First-principles data

## LiBaInCl6 [P312], (11-20) surface, slab thickness = 13.1 Å
BEEF-vdW results
remark: doubtful: it includes the strain energy of another functional's geometry
surface energy: 0.2 J m-2

## Ga2B3P5 [Imm2], neutral B vacancy (V_B) (site 2 of 2), 30-atom cell, chemical potentials of the pure elements
HSE06 results
remark: doubtful: it includes the strain energy of another functional's geometry
formation energy: 3.6 eV

## La6Co2Pd [P-31m], (11-20) surface, slab thickness = 13.9 Å
PBEsol results
electronic DOS in a window of about ±0.2 eV centered on the Fermi energy: 1.170 states/eV per atom

## 2H-YCuO2 [P63/mmc], Ru substituting for Y, 1 in 8
TPSSh results
net magnetic moment of the simulation cell (spin only): 1 Bohr magnetons
maximum spin magnetic moment on a single atom: 0.796 Bohr magnetons

## Zr6NbRh5 [Immm], (001) surface, slab thickness = 13.7 Å
r2SCAN+SOC results
work function φ: 4.0 eV

## ikunolite (Bi4S3) [R-3m], neutral Bi vacancy (V_Bi) (6-fold site), 28-atom host supercell
HSE06+D3(BJ) results
electronic DOS in a window of about ±0.4 eV centered on the Fermi energy: 0.224 states/eV per atom

## V3Mo2 [R-3m]
PBEsol results
C33: 287.2 GPa
C44: 99.92 GPa
ν_VRH: 0.353
v_L (polycrystal): 6.314 km/s
isotropic aggregate V_S: 3.009 km/s
θ_D from the mean sound velocity: 419.9 K

## Ag2AuGaF6 [C2/m], (010) surface, slab thickness = 8.5 Å
WC results
remark: doubtful: it includes the strain energy of another functional's geometry
surface energy: 0.3 J m-2